Computed values

Se (selenium) in Pmma | PBEsol | longest distance from Se to its first shell of neighbours: 2.952 Å
MgBiSbSe4 in C2/m, +2% uniaxial strain along [100] | PBE | longest distance from Se to its first shell of neighbours: 3.187 Å | mean transverse strain: -0.528 %
ZrPtSe4 in P2/m, at 3 GPa | PBE+D3(BJ) | longest distance from Se to its first shell of neighbours: 2.670 Å | change in volume: -6.244 %
Mo4SeTe7 in Pm, +0.5% uniaxial strain along [100] | PBE+D3(BJ) | longest distance from Se to its first shell of neighbours: 2.522 Å | mean transverse strain: -0.190 %
Cu3TaSe2S2 in Cmm2, +2% biaxial strain in the (001) plane | PBEsol | longest distance from Se to its first shell of neighbours: 2.485 Å | strain normal to the (001) plane: -0.613 %
Ta2W2Se7Te in P1, +1.6% uniaxial strain along [001] | r2SCAN+D3(BJ) | longest distance from Se to its first shell of neighbours: 2.607 Å | mean transverse strain: -0.202 %
CuInSSe in Pmm2, -2.25% uniaxial strain along [100] | PBEsol | longest distance from Se to its first shell of neighbours: 2.587 Å | mean transverse strain: 0.768 %
In2GaTe2Se in Immm | r2SCAN | longest distance from Se to its first shell of neighbours: 3.054 Å
Li2H6SeSO10 in P1, +1.6% biaxial strain in the (010) plane | PBEsol | longest distance from Se to its first shell of neighbours: 1.734 Å | strain normal to the (010) plane: -0.701 %
Ta3VSe10 in Amm2, at 1.5 GPa | r2SCAN | longest distance from Se to its first shell of neighbours: 2.597 Å | change in volume: -4.494 %
Pb3CdSe4 in C2/m, +1.5% biaxial strain in the (100) plane | r2SCAN | longest distance from Se to its first shell of neighbours: 3.232 Å | strain normal to the (100) plane: -1.607 %
ordered Pb3SnSe1.5Te2.5 in Amm2 | PBEsol | longest distance from Se to its first shell of neighbours: 3.143 Å
GaAsP2Se6 in P2_1, -1% biaxial strain in the (100) plane | PBEsol | longest distance from Se to its first shell of neighbours: 2.552 Å | strain normal to the (100) plane: 0.413 %
ordered CdS0.25Se0.5Te0.25 in Pmm2, +1% uniaxial strain along [010] | PBEsol | longest distance from Se to its first shell of neighbours: 2.648 Å | mean transverse strain: -0.367 %
PdNb2S3Se3 in Cm, +0.8% uniaxial strain along [010] | PBE+D3(BJ) | longest distance from Se to its first shell of neighbours: 2.734 Å | mean transverse strain: -0.141 %
FeSe (iron selenide) in Cmme, +1.2% biaxial strain in the (001) plane | rev-vdW-DF2 | longest distance from Se to its first shell of neighbours: 2.333 Å | strain normal to the (001) plane: -1.177 %
CsAuSe in Cmcm, +2.4% uniaxial strain along [100] | PBE | longest distance from Se to its first shell of neighbours: 2.452 Å | mean transverse strain: -0.205 %
ordered SnS1.75Se0.25 in Cm, +1.5% biaxial strain in the (100) plane | PBE+D3(BJ) | longest distance from Se to its first shell of neighbours: 2.714 Å | strain normal to the (100) plane: -1.496 %
HfTaS2Se2 in Pm, -1.5% biaxial strain in the (100) plane | PBE+D3(BJ) | longest distance from Se to its first shell of neighbours: 2.647 Å | strain normal to the (100) plane: 0.532 %
In6Se7 in P21/m, at 1 GPa | PBEsol | longest distance from Se to its first shell of neighbours: 3.067 Å | change in volume: -2.210 %
Cd5HgSe6 in Cm, -2.4% uniaxial strain along [100] | PBEsol | longest distance from Se to its first shell of neighbours: 2.653 Å | mean transverse strain: 0.879 %
FeCr2S2Se2 in C2/m, +0.8% biaxial strain in the (001) plane | PBE | longest distance from Se to its first shell of neighbours: 2.542 Å | strain normal to the (001) plane: -0.518 %
GeSc2SeTe3 in Imm2, +3% uniaxial strain along [001] | PBEsol | longest distance from Se to its first shell of neighbours: 2.859 Å | mean transverse strain: -0.269 %
ordered Sb2S0.5SeTe1.5 in Cm, -2% biaxial strain in the (001) plane | PBE+D3(BJ) | longest distance from Se to its first shell of neighbours: 2.979 Å | strain normal to the (001) plane: 1.677 %
ordered Mg0.5Cd0.5Te0.75Se0.25 in C2, -1% biaxial strain in the (001) plane | PBEsol | longest distance from Se to its first shell of neighbours: 2.663 Å | strain normal to the (001) plane: 1.190 %
SbVSe2Te2 in P2/m, +1% biaxial strain in the (100) plane | PBEsol | longest distance from Se to its first shell of neighbours: 2.783 Å | strain normal to the (100) plane: -1.277 %
SnSSe in P2/m, +3% uniaxial strain along [001] | PBE+D3(BJ) | longest distance from Se to its first shell of neighbours: 2.743 Å | mean transverse strain: -0.951 %
P4S3Se3 in Cm, -2.4% biaxial strain in the (001) plane | PBE+D3(BJ) | longest distance from Se to its first shell of neighbours: 2.578 Å | strain normal to the (001) plane: 1.161 %
NbMo2Se4 in C2/m, +3% uniaxial strain along [001] | PBEsol | longest distance from Se to its first shell of neighbours: 2.753 Å | mean transverse strain: -0.911 %
BaNiOSe in Cmcm, +1% uniaxial strain along [100] | PBE | longest distance from Se to its first shell of neighbours: 2.361 Å | mean transverse strain: -0.310 %
ordered MoS0.5Se0.75Te0.75 in Pm, -0.75% uniaxial strain along [100] | PBE+D3(BJ) | longest distance from Se to its first shell of neighbours: 2.627 Å | mean transverse strain: 0.234 %
In3Ga3S2Se4 in Cm, -2.25% biaxial strain in the (001) plane | PBE+D3(BJ) | longest distance from Se to its first shell of neighbours: 2.622 Å | strain normal to the (001) plane: 1.020 %